Computed values

* RuFeIr6 (P4/mmm), substitutional nickel impurity at the ruthenium site (Ni_Ru), 1 out of 4: PBEsol substitution energy 0.37 eV
* Sn3Ge5SeTe7 (P1), substitutional gallium impurity at the germanium site (Ga_Ge) (site 5 of 5), 1 out of 10: PET-OMat-S (machine-learned potential) substitution energy -0.26 eV
* Y3NiIn2Ga3 (P31m), substitutional cadmium impurity at the gallium site (Cd_Ga), 1 out of 9: MACE-MPA-0 (machine-learned potential) substitution energy 0.51 eV
* Ca5Ag2Al (Fmmm), Sn substituting for Al, 1 in 4: HSE06 substitution energy -1.32 eV
* Rb2NbCl6 (Fm-3m), S substituting for Cl, 1 in 24: PBEsol substitution energy 0.70 eV
* AgZn2AlO4 (I-42m), substitutional lead impurity at the aluminum site (Pb_Al), 1 out of 4: SevenNet-0 (machine-learned potential) substitution energy 6.14 eV
* Ta3W13 (Amm2), substitutional niobium impurity at the tantalum site (Nb_Ta) (next to 2 Ta and 6 W), 1 out of 6: r2SCAN substitution energy 0.12 eV
* L21 Co2MnGa, substitutional lutetium impurity at the manganese site (Lu_Mn), 1 out of 8: r2SCAN+rVV10 substitution energy 0.76 eV
* Sr3RhN3 (P63/m), substitutional cobalt impurity at the rhodium site (Co_Rh), 1 out of 4: PET-OMat-S (machine-learned potential) substitution energy -0.30 eV
* GeSi6C (Amm2), substitutional bismuth impurity at the germanium site (Bi_Ge), 1 out of 4: r2SCAN substitution energy 1.86 eV
* LiSr3Ru2O9 (P-3), W substituting for Sr (site 1 of 2), 1 in 9: r2SCAN+SOC (remark: doubtful: it includes the strain energy of another functional's geometry) substitution energy 4.64 eV
* hexagonal LiCdBO3, substitutional antimony impurity at the cadmium site (Sb_Cd), 1 out of 6: PET-OMat-S (machine-learned potential) substitution energy 1.81 eV
* LiNbO3-type MgTiO3 (R3c), Zn substituting for Mg, 1 in 8: LDA (remark: doubtful: it includes the strain energy of another functional's geometry) substitution energy 3.11 eV
* hexagonal CdSe, substitutional palladium impurity at the cadmium site (Pd_Cd), 1 out of 18: r2SCAN substitution energy 2.44 eV
* TaIr3 (R-3m), substitutional niobium impurity at the tantalum site (Nb_Ta) (site 1 of 2), 1 out of 12: PBEsol substitution energy 0.24 eV
* CuInSiSe4 (I-4), substitutional gallium impurity at the silicon site (Ga_Si), 1 out of 5: SevenNet-0 (machine-learned potential) substitution energy -0.21 eV
* Mg2LaPd (Cmcm), Pb substituting for Mg, 1 in 12: PET-OMAD-S (machine-learned potential) substitution energy -0.97 eV
* In4GaBAs6 (P1), Ge substituting for B, 1 in 4: PBEsol (remark: doubtful) substitution energy -1.64 eV
* Nb13Rh3 (Amm2), substitutional platinum impurity at the rhodium site (Pt_Rh) (next to 11 Nb and 3 Rh), 1 out of 6: r2SCAN substitution energy -0.40 eV
* Na2MgAlF7 (Imma), S substituting for F (next to 1 Al), 1 in 28: vdW-DF-cx (remark: doubtful: it includes the strain energy of another functional's geometry) substitution energy 5.85 eV
* CuSbTe (Pnma), substitutional manganese impurity at the copper site (Mn_Cu), 1 out of 8: PBEsol (remark: doubtful: it includes the strain energy of another functional's geometry) substitution energy 0.70 eV
* Tl2BiAsTe4 (P2/m), substitutional tin impurity at the arsenic site (Sn_As), 1 out of 4: MACE-MPA-0 (machine-learned potential) substitution energy -0.79 eV
* SC16 GaAs (Pa-3), substitutional phosphorus impurity at the arsenic site (P_As), 1 out of 16: PBEsol substitution energy -0.10 eV
* Cs2RbInI4 (P2/m), substitutional mercury impurity at the indium site (Hg_In), 1 out of 4: r2SCAN substitution energy 1.33 eV
* SrRh2P2 (P3221), Ru substituting for Rh (site 2 of 2), 1 in 12: HSE06 substitution energy 0.59 eV
* HfCoSi (Pnma), Cd substituting for Hf, 1 in 8: SevenNet-l3i5 (machine-learned potential) substitution energy 2.41 eV
* MgAuAg3 (C2/c), substitutional aluminum impurity at the magnesium site (Al_Mg), 1 out of 6: HSE06 (remark: doubtful: it includes the strain energy of another functional's geometry) substitution energy 0.53 eV
* BaV3O8 (P21/m), substitutional nitrogen impurity at the oxygen site (N_O) (site 3 of 6), 1 out of 32: r2SCAN substitution energy 3.87 eV
* Ga8TeSe3S4 (P1), substitutional bromine impurity at the selenium site (Br_Se) (site 2 of 3), 1 out of 6: PET-OMat-S (machine-learned potential) (remark: doubtful: it includes the strain energy of another functional's geometry) substitution energy 0.70 eV
* K3YCl6 (R-3), I substituting for Cl, 1 in 18: SevenNet-l3i5 (machine-learned potential) substitution energy 1.03 eV
* NiBiF5 (C2/c), substitutional chlorine impurity at the fluorine site (Cl_F) (site 1 of 3), 1 out of 20: HSE06 (remark: not the ground state) substitution energy 2.33 eV
* chalcopyrite AgAlSe2, substitutional germanium impurity at the selenium site (Ge_Se), 1 out of 16: HSE06 substitution energy 3.26 eV